Crystal; Space group; System; observed; Functional; Remark; Result
Zr2Fe3Ge; P63/mmc; Si substituting for Ge, 1 in 6; -; WC; -; "density of states N(E) averaged over approximately E_F ± 0.4 eV 0.686 states/eV per atom; near-E_F spin polarization -7.91 %; net spin magnetic moment per cell 24.24 μB; largest local spin magnetic moment μ_spin 1.690 μB"
Ta4Mo5 intermetallic; #139; (1 1 0) surface, thickness t = 13.6 Å; -; DFT-r2SCAN; -; "⟨d_NN⟩ 2.711 Å; geometric slab thickness excluding atomic radii 11.20 Å; shortest interatomic distance 2.673 Å"
CoPt2Si3 (cobalt platinum silicide); #11; -; -; DFT-PBEsol; -; heat of formation -0.64 eV/atom
SeSn2Te; #26; -; -; DFT-r2SCAN; -; "mass density 5.890 g/cm3; ⟨d_NN⟩ 2.804 Å; unit-cell parameter a 4.270 Å; cell length b 4.858 Å; cell length c 12.07 Å; Se–neighbour distance averaged over the 3 closest atoms 2.774 Å"
boron arsenide; -; film with its surfaces parallel to the (110) planes, thickness of about 12 Å, with substitution of the outermost As by P; -; DFT-PBEsol; -; density of states N(E) averaged over approximately E_F ± 0.2 eV 0.063 states/eV per atom
Co3Zn intermetallic; #166; (10-10) surface, thickness t = 5.8 Å; -; HSEsol; -; "density of states N(E) averaged over approximately E_F ± 0.2 eV 0.252 states/eV per atom; near-E_F spin polarization 11.46 %; largest local spin magnetic moment μ_spin 2.227 μB"
TaMn2Si (tantalum manganese silicide); #225; neutral Vac(Si), 32-atom simulation cell; -; SOGGA; -; "density of states N(E) averaged over approximately E_F ± 0.4 eV 0.682 states/eV per atom; near-E_F spin polarization -66.05 %; net spin magnetic moment per cell 11.92 μB; largest local spin magnetic moment μ_spin 1.369 μB"
lithium metal; -; film with its surfaces parallel to the (0001) planes, thickness of about 15 Å, with substitution of the outermost Li by Mn; -; TASK; -; "density of states N(E) averaged over approximately E_F ± 0.2 eV 0.541 states/eV per atom; near-E_F spin polarization -32.39 %; largest local spin magnetic moment μ_spin 4.344 μB"
orthorhombic MgSiN2; Pna21; Au substituting for Si, 25% Au; undoped MgSiN2 (Pna21): band gap 5.6 eV (X-ray emission and absorption); DFT-PBEsol; doubtful: the cells may differ in a second way, such as a distortion that only some of them made, so their differences needn't come from the stated change; "calculated widest DOS gap near the Fermi level E_F 1.876 eV; calculated energy gap between occupied and unoccupied states 0.000 eV"
Hf3S6Se2Zr; #6; neutral S(i), 24-site supercell, all Δμ = 0 relative to the elemental phases; -; rev-vdW-DF2; doubtful: it includes the strain energy of another functional's geometry; ΔE_f 1.08 eV
BaLa3 intermetallic; #123; (1 1 0) surface, thickness t = 5.2 Å; -; vdW-DF-cx; doubtful: it includes the strain energy of another functional's geometry; surface energy σ 0.89 J m-2
LaAuGa2 intermetallic; #166; Ge(Ga), 1-in-16 replacement; -; vdW-DF-cx; doubtful: it includes the strain energy of another functional's geometry; substitution energy E_sub -0.06 eV
Y2Ir3AuSi4 (yttrium iridium gold silicide); #21; neutral Si(Au), 40-atom simulation cell; -; rev-vdW-DF2; -; density of states N(E) averaged over approximately E_F ± 0.4 eV 0.505 states/eV per atom
chalcopyrite zinc silicon phosphide; -; Bi(Si), 1-in-8 replacement; -; DD-RSH-CAM; doubtful; "net spin magnetic moment per cell 0.500 μB; largest local spin magnetic moment μ_spin 0.049 μB"
Au2SnSb (gold tin antimonide); #166; (11-20) surface, thickness t = 6.1 Å; -; DFT-r2SCAN; -; surface energy σ 0.61 J m-2
ScZnSn; Pnma; (010) surface, 4.3 Å film; -; DFT-HSE06; -; density of states N(E) averaged over approximately E_F ± 0.2 eV 0.717 states/eV per atom